DFT (r2SCAN) run on thallium(III) arsenate (I4̄) finished: average electron effective mass = 0.61 mₑ
r2SCAN+D4 run on CdIBr (Pmmn) finished: average electron effective mass = 0.30 mₑ
DFT (r2SCAN) run on RaCd₂As₂ (I4/mmm) finished: average electron effective mass = 0.19 mₑ
DFT (r2SCAN) run on LaSnSbO6 (P312) finished: average electron effective mass = 0.47 mₑ
r2SCAN+rVV10 run on Ba3Pb5S8 (P1) finished: average electron effective mass = 0.43 mₑ
r2SCAN+rVV10 run on KLaSiSe₄ (P2₁) finished: average electron effective mass = 1.30 mₑ
DFT (r2SCAN) run on K₂SrNb₂O₇ (I4/mmm) finished: average electron effective mass = 0.47 mₑ
DFT (r2SCAN) run on TlAsO₃ (P3̄1m) finished: average electron effective mass = 0.42 mₑ
r2SCAN+D4 run on BiCdO2Cl (P21/m) finished: average electron effective mass = 0.72 mₑ
DFT (r2SCAN) run on Ag₂PdCl₆ (R3̄) finished: average electron effective mass = 1.97 mₑ
r2SCAN+rVV10 run on TlNbS₃ (Pnma) finished: average electron effective mass = 0.88 mₑ
DFT (r2SCAN) run on NaAlSe₂ (I4̄2d) finished: average electron effective mass = 0.25 mₑ
r2SCAN+rVV10 run on Hg₃InSe₄Br (P1) finished: average electron effective mass = 0.15 mₑ
r2SCAN+D4 run on Li2BiO2(OH) (P21/m) finished: average electron effective mass = 0.49 mₑ
r2SCAN+rVV10 run on Ag₂Cd₅In₄Se₁₂ (I4̄) finished: average electron effective mass = 0.11 mₑ
HSE06 with spin-orbit coupling where it matters run on MgAl₃Te₄I (R3m), carriers: electrons finished: average electron effective mass = 0.41 mₑ
DFT (r2SCAN) run on tetragonal Na₂ZnSnS₄ finished: average electron effective mass = 0.38 mₑ
DFT (r2SCAN) run on Ca2B2O5 (P21/c) finished: average electron effective mass = 0.54 mₑ
DFT (r2SCAN) run on Lu2O2ICl (P4mm) finished: average electron effective mass = 0.51 mₑ
DFT (r2SCAN) run on ZnIn₂Se₃S (Amm2) finished: average electron effective mass = 0.16 mₑ
r2SCAN+rVV10 run on K₂PbSnSb₂ (P3m1) finished: average electron effective mass = 0.21 mₑ
DFT (r2SCAN) run on Mg2Ga2O5 (C2/m) finished: average electron effective mass = 0.33 mₑ
r2SCAN+rVV10 run on LiCd₂InTe₄ (I4̄2m) finished: average electron effective mass = 0.17 mₑ
r2SCAN+U+rVV10 run on Ag₂MnCl₄ (Cmmm) finished: average electron effective mass = 0.33 mₑ
r2SCAN+rVV10 run on Tl₂CdSnTe₄ (I4̄2m) finished: average electron effective mass = 0.21 mₑ
r2SCAN+D4 run on RhI₂Br (C2/m) finished: average electron effective mass = 1.09 mₑ
DFT (r2SCAN) run on MgTiN₂ (Pmmn) finished: average electron effective mass = 0.40 mₑ
DFT (r2SCAN) run on Hg7As6O18 (R32) finished: average electron effective mass = 0.21 mₑ
DFT (r2SCAN) run on marcasite-type iron diphosphide finished: average electron effective mass = 1.25 mₑ
r2SCAN+D4 run on TaNS (Pmmn) finished: average electron effective mass = 0.54 mₑ
DFT (r2SCAN) run on aluminum antimonate (I4₁md) finished: average electron effective mass = 0.33 mₑ
DFT (r2SCAN) run on normal spinel Mg2SnO4 (Fd-3m) finished: average electron effective mass = 0.32 mₑ